Computed values

crystal & space group & case & method & remark & result \\
\hline
AlSeAt & C2/m & Te-on-Se substitution (TeSe), on 1 of 12 sublattice sites & r2SCAN+D3(BJ) & - & calculated largest gap near E$_F$ 1.583 eV; calculated gap between the highest occupied and lowest unoccupied levels 1.583 eV \\
Cr1 Mo1 V2 & P4/mmm & - & r2SCAN meta-GGA & - & density of electronic states g(E) within roughly 0.2 eV on either side of the Fermi level 0.822 states/eV per atom; average electron speed at the Fermi level 4.931 10⁵ m/s \\
MgHfZrZn & P4mm & Ta substituting for Hf, 1 in 8 & optB88-vdW & - & density of electronic states g(E) within roughly 0.4 eV on either side of the Fermi level 0.724 states/eV per atom \\
Ta5W & Cmmm & - & HSE06 hybrid DFT & - & density of electronic states g(E) within roughly 0.2 eV on either side of the Fermi level 0.883 states/eV per atom \\
Nb5Te4 & I4/m & Ge substituting for Nb (12-fold site), 1 in 15 & DFT (PBEsol) & - & density of electronic states g(E) within roughly 0.4 eV on either side of the Fermi level 0.607 states/eV per atom \\
Ir4InSe8 & F-43m & (001) surface, 5.3 Å film & HSE06 hybrid DFT & doubtful: it includes the strain energy of another functional's geometry & surface formation energy 0.6 J m-2 \\
FeTlBr$_3$ & Pnma & (010)-oriented surface, thickness t = 7.6 Å & TM & - & net magnetic moment μ 0.8 μB per atom \\
Mg3Y3Pd2Au & P-62m & - & r2SCAN meta-GGA & - & average volume per atom 22 Å³ per atom \\
Ni3PdAl4 & R3 & - & RPA@r2SCAN & - & mixing enthalpy with respect to P213 PdAl and P213 NiAl 8.319 meV atom⁻¹ \\
ditantalum silicide & I4/mcm & Pt-on-Ta substitution (PtTa), on 1 of 16 sublattice sites & BEEF-vdW & doubtful: it includes the strain energy of another functional's geometry & substitutional energy 0.5 eV \\
Cr2AlC & R-3m & (11-20) surface, 7.0 Å film & r2SCAN meta-GGA & - & surface formation energy 2.1 J m-2 \\
ordered Hf$_{0.5}$Zr$_{0.5}$Zn$_2$ & F-43m & - & r2SCAN+rVV10 & - & density of electronic states g(E) within roughly 0.4 eV on either side of the Fermi level 0.915 states/eV per atom \\
ordered Mg$_{0.5}$Zn$_{0.5}$Se & Pmn2$_1$ & (100)-oriented surface, thickness t = 4.1 Å & DFT-LDA & - & E$_{vac}$ − E$_{VBM}$ 6.3 eV \\
Mo2V2Se7Te & Cm & Sc substituting for V (next to 4 Se and 2 Te), 1 in 4 & rVV10 & - & substitutional energy -0.7 eV \\
TlCNS & Pbcm & (010) surface, 6.7 Å film & r2SCAN meta-GGA & - & surface formation energy 0.2 J m-2 \\
Au$_3$Sr & R-3m & (11-20)-oriented surface, thickness t = 9.3 Å & AM05 & - & work function φ 3.8 eV \\
La$_2$MgCa & P4mm & (110)-oriented surface, thickness t = 7.8 Å & HSE06 hybrid DFT & - & work function φ 2.8 eV \\
CuIr$_7$ & Fm-3m & neutral vacancy on the Cu sublattice (VCu), simulation box of 32 atoms & r2SCAN meta-GGA & - & average displacement of first-nearest-neighbor atoms away from the defect site -0.047 angstrom; largest host-atom relaxation distance 0.047 angstrom \\
In2Ga2S3Se3 & C2 & (100) surface, 14.3 Å film & DFT (PBEsol) & - & E$_{vac}$ − E$_{VBM}$ 5.8 eV \\
CsCl-type AlPd & - & Sn-on-Pd substitution (SnPd), 6.25% Sn doping & OFR2 & - & density of electronic states g(E) within roughly 0.4 eV on either side of the Fermi level 0.290 states/eV per atom \\
Re$_2$SSe$_2$Te & P-1 & Cr-on-Re substitution (CrRe) (next to 3 Re, 1 S, 3 Se and 2 Te), on 1 of 12 sublattice sites & rVV10 & - & substitutional energy -0.1 eV \\
Y3FeAl3Sn2 & P-62m & (10-10) surface, 18.6 Å film & r2SCAN meta-GGA & - & average nearest-neighbor distance 2.734 angstrom; film thickness measured between the outermost atomic centers 17.08 angstrom; shortest interatomic distance 2.573 angstrom \\
NiRh$_2$YB & P2/m & O-on-B substitution (OB), on 1 of 6 sublattice sites & r2SCAN meta-GGA & - & substitutional energy 1.6 eV \\
GaAlZr$_6$N$_2$ & Amm2 & - & r2SCAN meta-GGA & - & average volume per atom 17 Å³ per atom \\
discandium carbide & P-3m1 & (11-20)-oriented surface, thickness t = 8.2 Å & SOGGA & - & work function φ 3.0 eV \\
CuAgF$_3$ & Pnma & (100)-oriented surface, thickness t = 11.1 Å & r2SCAN meta-GGA & doubtful & net magnetic moment μ 0.2 μB per atom \\
Ba2NbO4 & I4/mmm & (001) surface, 13.2 Å film & optPBE-vdW & doubtful: it includes the strain energy of another functional's geometry & surface formation energy 0.6 J m-2 \\
BiSrBaF$_2$ & I4mm & (100)-oriented surface, thickness t = 4.1 Å & HSE06 hybrid DFT & - & calculated band-gap energy 0.0 eV \\
RhPdAs & - & (10-10) film, about 11 Å thick (on the ordered crystal's own axes), with Pt for the outermost Pd & HSE06 hybrid DFT & - & density of electronic states g(E) within roughly 0.2 eV on either side of the Fermi level 0.204 states/eV per atom \\
ScY$_3$C$_2$Se$_2$ & P3m1 & (11-20)-oriented surface, thickness t = 5.5 Å & r2SCAN meta-GGA & - & surface formation energy 1.5 J m-2 \\
eulytine (bismuth orthosilicate) & - & Zn-on-Bi substitution (ZnBi), on 1 of 8 sublattice sites & r2SCAN meta-GGA & - & total spin magnetic moment of the cell 1 μ_B; maximum local spin moment 0.056 μ_B \\
Ag$_2$ThNa$_2$Se$_4$ & C2/m & (001)-oriented surface, thickness t = 20.8 Å & vdW-DF2 & - & calculated band-gap energy 1.1 eV \\